First-principles data

InGaZnO4 in a low-density amorphous state at 4.75 g/cm³, O atom (bonded to 4 In at 2.05 to 2.52 Å), melt-quench model no. 1, without defects / r²SCAN with semicore states (remark: such values missed their lab check; a learned potential made the glass; the sign means little, as η is near 1) / ¹⁷O quadrupolar coupling constant C_Q -1.93 MHz
a-In–Ga–Zn–O with cation ratio In:Ga:Zn = 5:1:6, O atom (bonded to 1 In and 2 Zn; 2.72 Å from the defect) at interstitial H (charge -1; as H on metal; nearest metals Zn at 1.7 Å, Zn at 1.7 Å, Ga at 2.8 Å, Zn at 3.0 Å and In at 3.1 Å) / HSE06 on r²SCAN geometries (remark: such values missed their lab check; a learned potential made the glass; usually not the lowest form at this charge) / ¹⁷O quadrupolar coupling constant C_Q 3.92 MHz
amorphous oxide of In and Ga in the atomic ratio 1:5, O atom (bonded to 1 In and 2 Ga; 4.00 Å from the defect) at interstitial H (charge -1; as H on metal; nearest metals Ga at 1.7 Å, In at 2.3 Å, Ga at 2.5 Å, In at 2.8 Å and In at 3.1 Å) / HSE06 on r²SCAN geometries (remark: such values missed their lab check; a learned potential made the glass; usually not the lowest form at this charge) / ¹⁷O quadrupolar coupling constant C_Q 4.42 MHz
amorphous Ga-Zn oxide (Ga:Zn = 5:1), O atom (bonded to 3 Ga; 3.70 Å from the defect) at interstitial H (charge +1; as a hydroxyl; nearest metals Ga at 2.5 Å, Ga at 2.5 Å, Zn at 2.5 Å, Zn at 2.5 Å and Ga at 2.6 Å) / LAK on r²SCAN geometries (remark: such values missed their lab check; a learned potential made the glass; includes a lasting rearrangement of the glass) / ¹⁷O quadrupolar coupling constant C_Q 5.00 MHz
a-In–Ga–Zn–O with cation ratio In:Ga:Zn = 4:1:1, O atom (bonded to 4 In at 2.11 to 2.31 Å), melt-quench model no. 2, without defects / LAK on r²SCAN geometries (remark: such values missed their lab check; a learned potential made the glass) / ¹⁷O quadrupolar coupling constant C_Q -2.26 MHz
amorphous oxide of Ga and Zn in the atomic ratio 1:5, O atom (bonded to 2 Ga and 1 Zn; 3.55 Å from the defect) at an O vacancy (charge +2; the missing O was bonded to 1 Ga and 2 Zn; nearest metals Zn at 2.3 Å, Zn at 2.6 Å, Zn at 2.7 Å, Zn at 2.7 Å and Ga at 3.1 Å) / r²SCAN (remark: such values missed their lab check; a learned potential made the glass; includes a lasting rearrangement of the glass) / ¹⁷O quadrupolar coupling constant C_Q 5.32 MHz / η_Q 0.42
amorphous oxide of In and Zn in the atomic ratio 1:3, O atom (bonded to 1 In and 3 Zn; 3.11 Å from the defect) at interstitial H (charge -1; as H on metal; nearest metals Zn at 1.6 Å, Zn at 1.7 Å, In at 2.7 Å, Zn at 2.7 Å and In at 2.8 Å) / LAK on r²SCAN geometries (remark: such values missed their lab check; a learned potential made the glass; usually not the lowest form at this charge; the sign means little, as η is near 1) / ¹⁷O quadrupolar coupling constant C_Q 2.89 MHz
amorphous-phase Ga2O3, O atom (bonded to 3 Ga; 3.94 Å from the defect) at an O vacancy (charge +2; the missing O was bonded to 3 Ga; nearest metals Ga at 1.8 Å, Ga at 2.2 Å, Ga at 2.4 Å, Ga at 2.4 Å and Ga at 3.2 Å) / LAK on r²SCAN geometries (remark: such values missed their lab check; a learned potential made the glass; includes a lasting rearrangement of the glass; the sign means little, as η is near 1) / ¹⁷O quadrupolar coupling constant C_Q -4.72 MHz
amorphous In-Ga-Zn oxide (In:Ga:Zn = 2:1:2), O atom (bonded to 1 In and 2 Zn; 2.90 Å from the defect) at interstitial H (charge -1; as H on metal; nearest metals Zn at 1.8 Å, In at 1.9 Å, Zn at 2.4 Å, In at 3.3 Å and Zn at 3.4 Å) / r²SCAN (remark: such values missed their lab check; a learned potential made the glass; usually not the lowest form at this charge) / ¹⁷O quadrupolar coupling constant C_Q -4.04 MHz / η_Q 0.61
amorphous In-Ga-Zn oxide (In:Ga:Zn = 4:2:3), O atom (bonded to 2 In and 1 Ga at 1.91 to 2.16 Å), defect-free, quenched sample 4 / LAK on r²SCAN geometries (remark: such values missed their lab check; a learned potential made the glass) / ¹⁷O quadrupolar coupling constant C_Q 3.61 MHz
a-In–Ga–Zn–O with cation ratio In:Ga:Zn = 1:4:1, O atom (bonded to 2 Ga and 1 Zn; 3.18 Å from the defect) at an O vacancy holding one H (charge +1; as H on metal; the missing O was bonded to 1 In and 2 Ga; nearest metals Ga at 1.9 Å, In at 2.5 Å, Ga at 2.9 Å, Ga at 2.9 Å and Ga at 3.3 Å) / HSE06 on r²SCAN geometries (remark: such values missed their lab check; a learned potential made the glass) / ¹⁷O quadrupolar coupling constant C_Q 6.15 MHz
amorphous oxide of In and Zn in the atomic ratio 1:2, O atom (bonded to 2 In and 2 Zn at 1.92 to 2.16 Å), melt-quench model no. 1, without defects / LAK on r²SCAN geometries (remark: such values missed their lab check; a learned potential made the glass) / ¹⁷O quadrupolar coupling constant C_Q 1.89 MHz
amorphous oxide of In and Ga in the atomic ratio 1:2, O atom (bonded to 1 In and 2 Ga; 3.30 Å from the defect) at interstitial H (charge -1; as a hydroxyl; nearest metals Ga at 2.3 Å, Ga at 2.6 Å, Ga at 2.7 Å, In at 2.8 Å and Ga at 3.1 Å) / r²SCAN (remark: such values missed their lab check; a learned potential made the glass; metals trap two of the electrons, and in HSE06 such forms are almost never as stable as charge +1; includes a lasting rearrangement of the glass) / ¹⁷O quadrupolar coupling constant C_Q 2.32 MHz / η_Q 0.77
amorphous In-Ga oxide (In:Ga = 3:1), O atom (bonded to 2 In and 1 Ga; 2.94 Å from the defect) at interstitial H (charge +1; as a hydroxyl; nearest metals In at 2.5 Å, In at 2.7 Å, In at 2.7 Å, In at 2.9 Å and In at 3.2 Å) / HSE06 on r²SCAN geometries (remark: such values missed their lab check; a learned potential made the glass) / ¹⁷O quadrupolar coupling constant C_Q 5.79 MHz
amorphous oxide of In and Zn in the atomic ratio 1:5, O atom (bonded to 1 In and 4 Zn at 1.97 to 2.29 Å), melt-quench model no. 2, without defects / r²SCAN with semicore states (remark: such values missed their lab check; a learned potential made the glass) / ¹⁷O quadrupolar coupling constant C_Q -1.68 MHz
amorphous In2O3, O atom (bonded to 4 In at 2.04 to 2.48 Å), defect-free, quenched sample 2 / LAK on r²SCAN geometries (remark: such values missed their lab check; a learned potential made the glass) / ¹⁷O quadrupolar coupling constant C_Q 3.46 MHz
amorphous In-Ga-Zn oxide (In:Ga:Zn = 5:1:3), O atom (bonded to 3 In; 2.97 Å from the defect) at an O vacancy (charge 0; the missing O was bonded to 2 In and 2 Zn; nearest metals Zn at 1.7 Å, Zn at 1.8 Å, In at 2.4 Å, In at 2.7 Å and Zn at 2.7 Å) / LAK on r²SCAN geometries (remark: such values missed their lab check; a learned potential made the glass) / ¹⁷O quadrupolar coupling constant C_Q 4.97 MHz
amorphous oxide of Ga and Zn in the atomic ratio 2:1, O atom (bonded to 1 Ga and 2 Zn at 1.80 to 1.93 Å) (the 2nd highest in coupling of 3 such), melt-quench model no. 2, without defects / LAK on r²SCAN geometries (remark: such values missed their lab check; a learned potential made the glass) / ¹⁷O quadrupolar coupling constant C_Q 5.21 MHz
amorphous In-Ga-Zn oxide (In:Ga:Zn = 2:2:1), O atom (bonded to 1 In, 1 Ga and 1 Zn; 3.51 Å from the defect) at interstitial H (charge +1; as a hydroxyl; nearest metals In at 2.3 Å, Ga at 2.6 Å, In at 2.6 Å, In at 2.7 Å and Ga at 2.9 Å) / HSE06 on r²SCAN geometries (remark: such values missed their lab check; a learned potential made the glass) / ¹⁷O quadrupolar coupling constant C_Q 5.91 MHz
amorphous In-Zn oxide (In:Zn = 1:1), O atom (bonded to 4 In; 3.94 Å from the defect) at interstitial H (charge -1; as H on metal; nearest metals In at 1.8 Å, In at 2.0 Å, In at 2.9 Å, In at 2.9 Å and In at 3.0 Å) / HSE06 on r²SCAN geometries (remark: such values missed their lab check; a learned potential made the glass; usually not the lowest form at this charge) / ¹⁷O quadrupolar coupling constant C_Q -1.76 MHz
a-In–Ga–Zn–O with cation ratio In:Ga:Zn = 1:3:6, O atom (bonded to 1 Ga and 3 Zn; to 1 Ga and 2 Zn without the defect; 3.31 Å from the defect) at an O vacancy (charge 0; the missing O was bonded to 1 Ga and 3 Zn; nearest metals Zn at 1.5 Å, Zn at 1.6 Å, Zn at 1.9 Å, Ga at 2.6 Å and Zn at 3.1 Å) / LAK on r²SCAN geometries (remark: such values missed their lab check; a learned potential made the glass; includes a lasting rearrangement of the glass) / ¹⁷O quadrupolar coupling constant C_Q 4.09 MHz
a-In–Ga–Zn–O with cation ratio In:Ga:Zn = 3:2:1, O atom (bonded to 1 In, 1 Ga and 1 Zn; to 2 In, 1 Ga and 1 Zn without the defect; 3.35 Å from the defect) at interstitial H (charge -1; as H on metal; nearest metals In at 1.7 Å, Zn at 2.8 Å, In at 3.1 Å, Ga at 3.2 Å and Ga at 3.2 Å) / r²SCAN (remark: such values missed their lab check; a learned potential made the glass; usually not the lowest form at this charge; the sign means little, as η is near 1) / ¹⁷O quadrupolar coupling constant C_Q -3.14 MHz / η_Q 0.97
amorphous In-Ga-Zn oxide (In:Ga:Zn = 2:1:1), O atom (bonded to 3 In and 1 Ga; 3.92 Å from the defect) at interstitial H (charge -1; as H on metal; nearest metals Zn at 1.6 Å, Ga at 1.8 Å, In at 3.0 Å, In at 3.2 Å and Zn at 3.3 Å) / HSE06 on r²SCAN geometries (remark: such values missed their lab check; a learned potential made the glass; usually not the lowest form at this charge) / ¹⁷O quadrupolar coupling constant C_Q -1.24 MHz
a-In–Ga–Zn–O with cation ratio In:Ga:Zn = 10:1:1, O atom (bonded to 2 In, 1 Ga and 1 Zn at 1.87 to 2.46 Å), melt-quench model no. 1, without defects / r²SCAN with semicore states (remark: such values missed their lab check; a learned potential made the glass) / ¹⁷O quadrupolar coupling constant C_Q 3.49 MHz
a-In–Ga–Zn–O with cation ratio In:Ga:Zn = 3:1:2, O atom (of a hydroxyl; neighbours In at 2.17 Å (which has 6 O), In at 2.19 Å (5 O); H at 0.981 Å; 0.98 Å from the defect) at interstitial H (charge -1; as a hydroxyl; nearest metals In at 2.6 Å, In at 2.7 Å, In at 3.0 Å, In at 3.0 Å and In at 3.1 Å) / HSE06 on r²SCAN geometries (remark: such values missed their lab check; a learned potential made the glass; the structure isn't a minimum in HSE06; it may ionize in a larger cell; metals trap two of the electrons, and in HSE06 such forms are almost never as stable as charge +1; includes a lasting rearrangement of the glass) / ¹⁷O quadrupolar coupling constant C_Q -5.68 MHz / η_Q 0.60
a-In–Ga–Zn–O with cation ratio In:Ga:Zn = 1:1:4, O atom (bonded to 1 In, 1 Ga and 2 Zn; 2.60 Å from the defect) at an O vacancy holding two H (charge 0; as two H on metals; the missing O was bonded to 1 In and 3 Zn; nearest metals Zn at 1.9 Å, Zn at 2.1 Å, Zn at 2.3 Å, In at 2.6 Å and Zn at 3.1 Å) / LAK on r²SCAN geometries (remark: such values missed their lab check; a learned potential made the glass; the sign means little, as η is near 1) / ¹⁷O quadrupolar coupling constant C_Q 2.74 MHz
a-In–Ga–Zn–O with cation ratio In:Ga:Zn = 1:3:2, O atom (neighbours Ga at 1.82 Å (which has 4 O), Zn at 1.96 Å (5 O), Ga at 2.01 Å (5 O), Zn at 2.28 Å (4 O); 3.37 Å from the defect) at interstitial H (charge -1; as H on metal; nearest metals In at 1.8 Å, Zn at 2.2 Å, Zn at 2.9 Å, Zn at 2.9 Å and Ga at 3.1 Å) / HSE06 on r²SCAN geometries (remark: such values missed their lab check; a learned potential made the glass; usually not the lowest form at this charge; includes a lasting rearrangement of the glass) / ¹⁷O quadrupolar coupling constant C_Q 3.97 MHz / η_Q 0.62
amorphous In-Ga oxide (In:Ga = 2:1), O atom (bonded to 4 In at 2.07 to 2.18 Å), defect-free, quenched sample 1 / r²SCAN with semicore states (remark: such values missed their lab check; a learned potential made the glass) / ¹⁷O quadrupolar coupling constant C_Q -2.40 MHz
amorphous oxide of In and Zn in the atomic ratio 2:1, O atom (neighbours In at 2.08 Å (which has 6 O), In at 2.10 Å (5 O), In at 2.23 Å (3 O); 2.43 Å from the defect) at an O vacancy holding one H (charge -1; as H on metal; the missing O was bonded to 3 In; nearest metals In at 1.5 Å, In at 2.1 Å, In at 2.4 Å, Zn at 2.4 Å and In at 3.6 Å) / r²SCAN (remark: such values missed their lab check; a learned potential made the glass; it may ionize in a larger cell; metals trap two of the electrons, and in HSE06 such forms are almost never as stable as charge +1; includes a lasting rearrangement of the glass) / ¹⁷O quadrupolar coupling constant C_Q 5.22 MHz / η_Q 0.29
a-In–Ga–Zn–O with cation ratio In:Ga:Zn = 1:2:1, O atom (bonded to 3 Ga at 1.82 to 2.06 Å), melt-quench model no. 3, without defects / HSE06 on r²SCAN geometries (remark: such values missed their lab check; a learned potential made the glass) / ¹⁷O quadrupolar coupling constant C_Q 5.50 MHz
a-In–Ga–Zn–O with cation ratio In:Ga:Zn = 1:1:2, O atom (bonded to 1 In and 2 Zn; 2.95 Å from the defect) at interstitial H (charge -1; as H on metal; nearest metals Zn at 1.7 Å, In at 1.9 Å, Zn at 3.2 Å, Ga at 3.3 Å and Ga at 3.3 Å) / r²SCAN (remark: such values missed their lab check; a learned potential made the glass; usually not the lowest form at this charge) / ¹⁷O quadrupolar coupling constant C_Q 3.68 MHz / η_Q 0.60